crystal, symmetry, theory, remark, theoretical onset above band gap [eV], onset of direct absorption at 10 per μm [eV], direct absorption at 589 nm [per μm], efficiency of an ideal solar cell 0.5 μm thick by direct absorption [%]
triclinic C12H11BrO4, "P-1, No. 2", r2SCAN+rVV10 shifted to the HSE06 gap, -, 0.00, 2.82, 0.00, 7.3
monoclinic Sr2CuRuO6, "C2/m, No. 12", r2SCAN shifted to the HSE06 gap, -, 0.07, 1.47, 27, 31.0
tetragonal ordered KMgSb0.5As0.5, "P4mm, No. 99", r2SCAN+rVV10 shifted to the HSE06 gap, -, 0.11, 2.98, 1.8, 22.6
RbNaTlBi, R3m, r2SCAN shifted to the HSE06 gap with spin–orbit coupling, -, 0.28, 0.79, 51, 0.7
rhombohedral Bi5Al3Cl12, "R-3c, No. 167", r2SCAN+rVV10 shifted to the HSE06 gap, -, 0.05, 2.52, 0.00, 11.9
GeVTe6, C2/m, r2SCAN+rVV10 shifted to the HSE06 gap, -, 0.43, 0.95, 49, 7.2
tetragonal NaRuO4, "I41/a, No. 88", r2SCAN shifted to the HSE06 gap, -, 0.38, 1.80, 0.97, 11.6
monoclinic Cs2MnRhS4, "C2/c, No. 15", r2SCAN+rVV10 shifted to the HSE06 gap, -, 0.08, 1.26, 12, 26.3
rhombohedral FrCeTe2, "R-3m, No. 166", r2SCAN+rVV10 shifted to the HSE06 gap, -, 1.18, 3.57, 0.00, 6.3
triclinic C8H7Cl2N3S, "P-1, No. 2", r2SCAN+rVV10 shifted to the HSE06 gap, -, 0.35, 3.38, 0.00, 2.7
monoclinic BiSb7Te12, "C2/m, No. 12", r2SCAN+rVV10 shifted to the HSE06 gap, -, 0.18, 0.96, 120, 12.7
monoclinic Ra2VS4, "P21/m, No. 11", r2SCAN+rVV10 shifted to the HSE06 gap, -, 0.07, 3.70, 2.3, 16.9
orthorhombic Bi2OS2, "Cmc21, No. 36", r2SCAN shifted to the HSE06 gap with spin–orbit coupling, -, 0.35, 2.14, 8.2, 21.6
DyAl3C3, P63/mmc, r2SCAN shifted to the HSE06 gap, 4f levels left out, 1.15, 1.97, 14, 4.8
trigonal Hg2MnTe3, "P3m1, No. 156", r2SCAN+rVV10 shifted to the HSE06 gap, -, 0.05, 1.96, 13, 22.6
monoclinic BaMnS3, "C2/c, No. 15", r2SCAN shifted to the HSE06 gap, -, 0.12, 1.73, 17, 25.2